Calculated properties

Zn2HfSnO6 [#146], +4.5% shear strain between [0001] and [11-20]
functional: HSE06@PBE
theoretical smallest valence-to-conduction band gap at the same k-point: 4.270 eV

MgCoO2 [#47], +2% biaxial strain in the (100) plane, other dimensions held
functional: LDA
remark: doubtful
DOS within ~0.4 eV of E_F: 0.732 states/eV per atom

Pb2ZrSnO6 [Amm2], -3% biaxial strain in the (100) plane
functional: LDA
theoretical bandgap: 2.61 eV

HfCrSb2 [#164]
functional: rSCAN
DOS within ~0.4 eV of E_F: 0.487 states/eV per atom
highest spin moment of any atom: 3.278 μ_B